DFT results

## Hf$_5$Lu$_2$O$_{13}$ [No. 5]
HSE06 hybrid DFT results
energy of formation: -3.61 eV/atom

## Na$_3$SbO$_4$ [No. 13]
DD-r2SCANH with spin-orbit coupling results
excess of the least direct gap over the band gap by DD-r2SCANH: 0.03 eV

## CaNiPb [Pnma]
r2SCAN meta-GGA results
density: 7.75 g/cm³
energy above competing phases: 96 meV/atom
cohesive energy: 3.53 eV/atom
states at Fermi level: 0.56 per eV per atom

## SrCsCl$_3$ [No. 167]
r2SCAN+rVV10 results
net moment: 0.00 μB/atom

## OsYSi [No. 62]
r2SCAN meta-GGA results
shear modulus: 61 GPa
Young's modulus: 162 GPa

## TcZnCu$_2$O$_6$ [No. 1]
r2SCAN meta-GGA results
largest atomic moment: 0.63 μB

## PtCaF$_6$ [No. 166]
HSE06 hybrid DFT results
calculated least direct gap: 4.95 eV
density: 5.70 g/cm³
measured: PtCaF6 (LiSbF6 type, R-3): density = 4.86 g/cm³ (powder)

## TlFeO2 [R32]
r2SCAN meta-GGA results
largest atomic moment: 3.49 μB
magnetisation: 0.00 T
lead of parallel spins over the best other order: -450 meV per magnetic atom